{"compound": "otherwise clean Si₀.₅Ge₀.₅(001)(2×1) of an unrelaxed epilayer lattice-locked to silicon, −2.0% biaxial strain", "system": "reaction CH2* → CH* + H* (decomposition of an adsorbed fragment; the group's H moves to a surface Ge atom that is bonded to its site) bridging neighbouring atoms of two dimers in one row (Si and Si), periodic surface cell, 2.36 nm²", "method": "rev-vdW-DF2//r²SCAN+rVV10", "remark": "r2SCAN+rVV10 missed its lab check on barriers; a state with two lone dangling bonds may have a lower, spin-polarized form; one random arrangement of the alloy; other bonds change too; the path was followed in a higher electronic state", "energy barrier [eV]": 1.91}
{"compound": "Al in bcc Mo (lattice diffusion)", "method": "r2SCAN", "remark": "this method missed its lab check", "activation energy for diffusion (including any defect formation energy) [eV]": 4.45}
{"compound": "beta-gallia", "system": "As replacing Ga (As(Ga)), charge +1, spin 1/2, on the Ga site with 4 O at a mean 1.84 Å, about Cs symmetry, nucleus: Ga with 4 O at 1.83 to 1.86 Å, 5.89 Å from the atom with the most spin", "method": "HSE06", "remark": "this charge is never the stable one", "CQ(⁶⁹Ga) [MHz]": 14.3, "asymmetry parameter η": 0.75, "spin-up minus spin-down electron count in the atom's Voronoi cell [electrons]": 0.003, "local s-channel spin population (PAW-sphere projection) [electrons]": 0.001, "Np↑ − Np↓ in the atom's PAW sphere [electrons]": 0.002}
{"compound": "Al(CH3CH(CH2)CH3)3 adsorbed on Al-terminated RuAl(100) precovered with 1.2 dmbd per nm²", "system": "1.61 nm² cell, dmbd: 2,3-dimethylbutadiene", "method": "r²SCAN+rVV10//rev-vdW-DF2", "remark": "the same calculation in rev-vdW-DF2 missed its lab check on clean surfaces; it binds differently on the clean surface", "ΔE_ads relative to the clean surface (positive = weaker adsorption) [eV]": 0.67}
{"compound": "reconstructed hydroxylated tetragonal SrTiO₃(001), SrO-terminated, with OH bridging two Sr and lattice OH, after adsorbing 6.6 HF per nm²", "system": "1.21 nm^2 surface supercell", "method": "r²SCAN+rVV10", "remark": "a rebuilt layer, which a real surface needn't reach; from a provisional projection", "mean ICOHP of the intact back bonds to Sr, Ti before the modification (surface O bonded to 1 H of the added atoms) [eV]": -1.98, "mean ICOHP of the intact back bonds to Sr, Ti after the modification (surface O bonded to 1 H of the added atoms) [eV]": -1.15}
{"compound": "Ge(100)-(2×1), with one F on each dimer atom", "system": "etch step (*Ge)GeF3 + H2O(g) → *GeH + GeF3(OH)(g) (H2O breaking the last Ge-Ge back bond; once the site has reacted with 2 F2), 1.28 nm² cell", "method": "HSE06-D3(BJ)//r²SCAN+rVV10 with a ωB97M-V cluster correction", "remark": "not checked against measurements; may include the relief of strain in an etched pit; other bonds change too", "reaction energy ΔEr (free reactants → free products) [eV]": 0.45, "reaction energy before product desorption (relative to isolated reactants) [eV]": -0.20, "E_des of the gaseous product [eV]": 0.65}
{"compound": "ordered AlSb₀.₁₂₅As₀.₈₇₅", "space_group": "F4̄3m", "system": "H replacing Sb (H(Sb)), ordered phase of the alloy", "method": "DD-RSH-CAM", "closest hydrogen–aluminum distance, charge state +2 [Å]": 1.90, "hydrogen displacement from the lattice site in the +2 charge state [Å]": 0.91, "closest hydrogen–aluminum distance, charge state 0 [Å]": 1.67, "hydrogen displacement from the lattice site in the 0 charge state [Å]": 1.31, "closest hydrogen–aluminum distance, charge state -2 [Å]": 1.62, "hydrogen displacement from the lattice site in the -2 charge state [Å]": 1.33}
{"compound": "β-Si3N4(0001) with 6.0 NH2 and 6.0 NH per nm²", "system": "reaction N-H* + SiH3Cl → N-SiH3* + HCl (first ligand exchange), 1.50 nm² cell", "method": "r²SCAN+rVV10", "remark": "not checked against measurements", "energy of adsorption of the unreacted species (exothermic taken as negative) [eV]": -0.48, "reaction energy after byproduct desorption, relative to the separated reactants [eV]": 0.19, "reaction energy ΔEr before product desorption, referenced to the separated reactants [eV]": -0.12, "ΔE_des (gaseous product) [eV]": 0.31}
{"compound": "HfO₂ (monoclinic, P21/c) with an S anion-site fraction of 6.25%", "system": "fully relaxed Hf₃₂O₆₀S₄ supercell", "method": "LDA", "remark": "not checked against measurements", "computed band gap (counting any defect levels) [eV]": 2.36}
{"compound": "2H-MoS2 (P63/mmc) with Se on 2.08% of the S sites (7.7×10²⁰ cm⁻³)", "system": "bulk layered crystal, periodic array of neutral dopants, at the undoped r2SCAN+rVV10 lattice, no spin-orbit coupling", "method": "LAK on r²SCAN+rVV10 geometries", "remark": "not checked against measurements", "ΔE_VBM (doped minus undoped, host cores aligned) [eV]": -0.001, "Bloch character retained by the valence band edge [%]": 100, "Se character of the VBM [%]": 0.5, "host-core-aligned shift of the conduction band minimum (CBM) with doping [eV]": -0.009, "spectral weight retained by the conduction band edge [%]": 99, "CBM weight on Se [%]": 1.0}
{"compound": "zinc adatom on gold (100)", "method": "transition-state theory on RPBE with r²SCAN+rVV10's prefactor", "remark": "the same calculation in r2SCAN+rVV10 missed its lab check on barriers; the prefactor is assumed, and may be tenfold off; only a scale, as the barrier is under 3 kT", "exchange rate per path with a surface atom at 250 °C [s⁻¹]": 4e+11, "exchange rate per path with a surface atom at 400 °C [s⁻¹]": 7.1e+11}
{"compound": "bilayer of SnSSe (S-Sn-Se from the bottom) on SnSSe (Se-Sn-S from the bottom) in AcB CaB stacking", "system": "stacking listed bottom to top, anions in uppercase", "method": "optB86b-vdW", "remark": "not checked against measurements; sensitive to the choice of valence shells", "interlayer gap Δz between the interfacial atomic planes [Å]": 2.869}